Calculated properties

TiCoGe, (10-10) film, roughly 10 angstroms thick, using the ordered phase's crystallographic axes by SOGGA => density of states within about 0.2 eV of the Fermi level 1.094 states/eV per atom
CoSeBr in C2/m, sheet, N = 3 layers by r2SCAN+rVV10 => cleavage energy 0.31 J/m2
ZnHg3V4O14 in C2 by GGA-PBEsol => volume 14.0 Å³/atom
Sc4SnC2Se in P-6m2, neutral Se_{Sn}, supercell of 32 atoms by TM => density of states within about 0.4 eV of the Fermi level 0.217 states/eV per atom
V4Ru3Co in P4/mmm, Mo_{Ru} (8-fold site), substitution level 1/12 by r²SCAN => substitution energy -0.09 eV
Sc7Hf2 in P-31m by HSE => density of states within about 0.4 eV of the Fermi level 1.118 states/eV per atom
Rh3CuZn2 (010) in Cmmm, d_slab = 6.3 Å by GGA-PBEsol => work function 5.04 eV
SrCa2Cu9 (100) in C2/m, d_slab = 4.2 Å by r²SCAN => work function 3.18 eV
WPt in Pmma by GGA-PBEsol => density of states within about 0.4 eV of the Fermi level 0.613 states/eV per atom
CsKNa2Se2 in P21/m by evGW0@r2SCAN => calculated band gap 3.68 eV
CsVN2 in I41/amd by HSE => volume 17.7 Å³/atom
In3Ga2P2As3 in C2 by GGA-PBEsol (remark: doubtful: it relaxed to a cell whose proportions differ from the given one's by over 8%) => calculated band gap 0.15 eV
Ti4AgAu3Zn8 in I4/mmm by GGA-PBEsol => formation energy -0.20 eV/atom
IrAl2 (10-10) in P-62m, d_slab = 18.4 Å by HSE => density of states within about 0.2 eV of the Fermi level 0.266 states/eV per atom
La5Cu4P4O4Cl2 in I4/mmm, neutral P_{Cl}, 38-atom supercell, referenced to the pure elements by r²SCAN (remark: doubtful: a missing or small moment may come from starting with too little spin, or none) => formation energy 6.00 eV
ZrPtIn in F-43m, Ni_{Pt}, substitution level 1/8 by r²SCAN => lattice constant a 6.379 Å, mean distance from the doped site to its 8 nearest neighbours 2.659 Å, change in volume per atom -1.439 %
cadmium difluoride (110) in P42/mnm, d_slab = 10.8 Å by BEEF-vdW => ionization potential 8.25 eV [expt.: CdF2 (Fm-3m): ionisation energy 11.7 eV (photoemission threshold, UPS)]
Cs4HClBr2 in P2/m, S_{Cl}, substitution level 1/4 by WC => net spin moment of the cell 1 μB, largest spin moment on one atom 0.647 μB
wurtz-stannite MgCu2SiS4, Pb_{Cu}, substitution level 1/8 by r2SCAN+rVV10+SOC => substitution energy 2.59 eV
Pd8SbTe2, (100) film, about 7 Å thick (on the ordered crystal's own axes), with S for the outermost Te by GGA-PBEsol => mean distance to the nearest neighbour 2.424 Å, height between the outermost atoms 4.921 Å, distance from a replaced site to the nearest atom of the rest of the film 2.304 Å
Ni2Zn3Sn2 in P63/mmc, neutral Zn vacancy (9-fold site), 42-atom cell by r²SCAN => density of states within about 0.4 eV of the Fermi level 0.310 states/eV per atom
Mg2Y3Ag in P4/mmm, neutral Mg_{Y} (14-fold site), 24-atom supercell, referenced to the pure elements by PET-OMat-S (machine-learned potential) => formation energy 0.35 eV
Zr2AuZn in I4/mmm by r2SCAN+SOC => density of states within about 0.4 eV of the Fermi level 0.919 states/eV per atom
Sb2SeTe2 in C2/m, sheet, 1 layer by HSE => ionization potential 5.42 eV